DFT results

Within DFT-HSE06, Mg2NF [I41/amd] is found to have a calculated band gap of 3.58 eV.
cesium potassium platinum selenide (CsKPt3Se4) [Fmm2, #42] was studied in BEEF-vdW, where its calculated band gap equals 1.13 eV.
VCr3 [Fm-3m] was studied in LAK, where its calculated band gap equals 0.00 eV.
Within B1WC, HfZrSnSe6 [P312] (-1.5% biaxial strain in the (0001) plane, other dimensions held) is found to have a calculated band gap of 0.68 eV.
Within MN15-L, the Mg-Co-Ga compound Mg2Co3Ga [R-3m, #166] (+2% biaxial strain in the (0001) plane) is found to have a calculated band gap of 0.00 eV.
Ga3PAs2 [Imm2, #44] (on the lattice of Al3PAs2) was studied in DFT (LDA), where its calculated band gap equals 0.80 eV.
PdAuIn2 [P4/mmm] (at 5 GPa) was studied in DFT-HSE06, where its calculated band gap equals 0.00 eV.
lanthanum indium telluride (La2InTe) [P4/mmm, #123] was studied in DFT-r2SCAN, where its calculated band gap equals 0.00 eV.
Within DFT-HSE06, Sn2TaNbO7 [Cm] is found to have a calculated band gap of 2.54 eV.
ZnBa2SbO6 [Fm-3m, #225] (on the lattice of Ba2MgSbO6) was studied in r²SCAN+D3(BJ), where its calculated band gap equals 0.00 eV.
thorium nitride bromide (ThNBr) [P4/nmm, #129] was studied in DFT-HSE06, where its calculated band gap equals 3.80 eV.
YZn [Cmcm] (on the lattice of YAl) was studied in DFT-HSE06 (remark: doubtful: it relaxed to a cell whose proportions differ from the given one's by over 8%), where its calculated band gap equals 0.00 eV. In the lab, unstrained YZn (Pm-3m) shows a band gap of 0 eV (a metal, no gap).
Within optB88-vdW, scandium niobium silicide (ScNb2Si) [P4/mmm, #123] is found to have a calculated band gap of 0.00 eV.
Within B3LYP, the Ca-Zr-Rh-Al compound CaZrRhAl [F-43m, #216] is found to have a calculated band gap of 1.88 eV.
the Co-Ni-Cu-Sn compound CoNi3Cu2Sn2 [Fmmm, #69] was studied in DFT-HSE06, where its calculated band gap equals 0.00 eV.
B1 indium phosphide (+1% biaxial strain in the (110) plane) was studied in DFT-HSE06, where its calculated band gap equals 0.00 eV. In experiments on unstrained InP (phase not stated), the band gap is 1.35 eV (direct, approximate).